Computed values

H interstitial in amorphous In-Ga-Zn-O (In:Ga:Zn = 5:1:6) (in charge state +1, bonded as H–O(Zn)2(In) with O–Zn 1.98, 2.00 Å and O–In 2.20 Å, next O 1.6 Å from H) was studied in r²SCAN (remark: a learned potential made the glass; this method's wavenumbers just missed their lab check), where its harmonic O-H stretching frequency equals 2889 cm-1, its O–H bond length equals 1.007 Å and its Bader atomic charge of H equals 0.63 e.

H_i in a-In-La-O (In:La = 5:1) (in charge state +1, bonded as H–O(In)2(La) with O–In 2.18, 2.24 Å and O–La 2.68 Å, next O 1.67 Å from H) was studied in r²SCAN (remark: a learned potential made the glass; this method's wavenumbers just missed their lab check), where its harmonic O-H stretching frequency equals 2934 cm-1, its O–H bond length equals 1.006 Å and its Bader atomic charge of H equals 0.62 e.

Within r²SCAN, interstitial H in amorphous In-Al oxide (In:Al = 2:1) (charge +1, as a hydroxyl whose O is bonded to In at 2.15 Å, In at 2.22 Å, In at 2.64 Å, with the next O 1.91 Å from H) (remark: a learned potential made the glass; this method's wavenumbers just missed their lab check) is found to have a harmonic O-H stretching frequency of 3476 cm-1, an O–H bond length of 0.978 Å and a Bader atomic charge of H of 0.59 e.

Within r²SCAN, H_i in a-In-Sb-O (In:Sb = 5:1) (q = -1, O–H group with O–In = 2.19, 2.23, 2.34 Å and H···O = 1.35 Å to the next O) (remark: a learned potential made the glass; this method's wavenumbers just missed their lab check) is found to have a harmonic O-H stretching frequency of 2349 cm-1, an O–H bond length of 1.035 Å and a Bader atomic charge of H of 0.63 e.